Computed values

r2SCAN gives CaAuRuSi2 (I-4m2) a DOS within ~0.2 eV of EF of 0.467 states/eV per atom.

rev-vdW-DF2 gives Nb4B2SnTe (P-6m2) (+2.4% uniaxial strain along [11-20]) an atomic volume of 17 A^3/atom.

HISS predicts that Al2Si2SO5 (Cm) has an atomic volume of 12 A^3/atom.

r²SCAN+SOC predicts that Ti5Pd (Cmmm) has an E_form of -0.2 eV/atom.

r2SCAN gives Be2Cd2STe3 (P-4m2) a theoretical band gap of 1.4 eV.

r²SCAN+rVV10 gives W2TiMoTe8 (P-6m2) a DOS within ~0.4 eV of EF of 0.232 states/eV per atom.

MACE-MPA-0 (machine-learned potential) gives Sr2Ir2AlSi (P4mm) (-1.5% equibiaxial strain in (001)) (remark: without LO-TO splitting) a top zone-centre optical mode of 291 cm^-1.

MN12-SX predicts that BeZnGe2As4 (I-4) has a theoretical lowest direct bandgap of 1.226 eV.

PBEsol+D3 gives SrMgGa4 (P6/mmm) a DOS within ~0.2 eV of EF of 0.435 states/eV per atom.

HSE06 gives Ga2B4As3N3 (P3m1) a theoretical band gap of 0.0 eV.

PBEsol predicts that As2GeO5 (Cmc2_1) has a minimum optical phonon frequency ω_min at the Γ point (imaginary modes negative) of 34.26 cm^-1, an average ε∞ of 4.044 and an isotropically averaged refractive index n(λ → ∞) of 2.011.

r2SCAN gives Ca2HfZrAs4 (P2/m) a mean bond length between the As site and its 6 nearest neighbours of 2.845 Å.

r2SCAN gives wurtzite beryllium selenide (P6_3mc) (+4.5% [1-100]/[11-20] shear strain) an energy difference ΔE with respect to the unstrained lattice of 6.175 meV atom⁻¹ and a shear stress of 2.544 GPa.

r²SCAN+D3(BJ)-ATM predicts that BaLuO6Br (P312) (at 3 GPa) has a theoretical lowest direct bandgap of 1.728 eV.

SG4 gives LaPt3Cu2 (P6/mmm) an atomic volume of 17 A^3/atom.

G0W0+BSE gives CaSc2TiO6 (R3) a binding energy of the lowest Q = 0 exciton of 0.961 eV, an energy of the first bright exciton of 5.150 eV and an index of refraction n at a wavelength of 589 nm accounting for electron-hole attraction of 2.115.

r²SCAN+D4 predicts that barium indium oxide (I-42m) has a minimum optical phonon frequency ω_min at the Γ point (imaginary modes negative) of 97.54 cm^-1, an average ε∞ of 4.140, an isotropically averaged refractive index n(λ → ∞) of 2.035 and a birefringence (ne − no) of -0.032.

PET-OMat-S (machine-learned potential) gives Ta2Nb3CN4 (P-6m2) an arithmetic mean of the Voigt and Reuss shear moduli of 201.1 GPa, a Hill-averaged Young's modulus of 497.1 GPa, an elastic stiffness constant C11 of 564.2 GPa, an elastic stiffness constant C12 of 172.2 GPa, an elastic stiffness constant C13 of 157.1 GPa and an elastic stiffness constant C33 of 734.4 GPa.

LDA gives calcium metastannate (Imma) (remark: doubtful: it includes the strain energy of another functional's geometry) an E_form of -2.6 eV/atom.

HSE06 predicts that GaAl2B2P5 (R3m) (on the lattice of GaAl2B2As5) has a theoretical band gap of 1.6 eV.

PBEsol predicts that Y2CuGa (Fm-3m) has a theoretical band gap of 0.0 eV.

r2SCAN gives Cd2SnSiAs4 (I-4) (remark: without LO-TO splitting) a top zone-centre optical mode of 371 cm^-1.

PBEsol gives Li3Ga (Fm-3m) (under biaxial strain of -3.6% in the (110) plane, other dimensions fixed) (remark: without LO-TO splitting) a top zone-centre optical mode of 439 cm^-1.

MACE-MPA-0 (machine-learned potential) predicts that Ga4B2As3Sb3 (P3m1) (+0.5% biaxial strain in the (0001) plane) has an atomic volume of 23 A^3/atom.